1. InCu₃O₂ (R3̄m, #166): DFT-PBEsol heat of formation -0.43 eV per atom